[rev-vdW-DF2] Pt(111) with adsorbed CCHCH₂CHCCHCH₂CO: shortest C-Pt distance (adsorbate C, surface Pt) = 1.97 Å, d_max(C-C) within the adsorbate = 1.53 Å, C-O bond length of the adsorbed species = 1.20 Å